orthorhombic MnFe3C4 (#25) by PET-OMat-S (machine-learned potential) => heat of formation 0.59 eV per atom